Computed values

Formula; System; Theory; Remark; Result
Ru(0001), with a quarter layer of O in hcp hollows (2×2); Zr atom (bonded to 3 N and 5 C, and to O of the surface) of intact adsorbed ZrCp(NMe2)3, coverage 0.99 per nm²; r2SCAN+rVV10; -; "smallest bonded Zr–N distance 2.10 angstrom; longest Zr–N bond length 2.40 angstrom; smallest bonded Zr–C distance 2.54 angstrom; longest Zr–C bond length 2.58 angstrom; adsorbate–substrate bond distance d(Zr–O) 2.20 angstrom; height above the topmost non-hydrogen atom of the adsorbate-free surface 2.1 angstrom"
wurtzite ZnO; Cl interstitial; hybrid DFT (HSE06); "a lower state may be missing; the host's gap may be too narrow; this method missed its lab check"; "(−/+) defect level above the top of the valence band 2.01 eV; (−/+) defect level below the bottom of the conduction band 0.54 eV"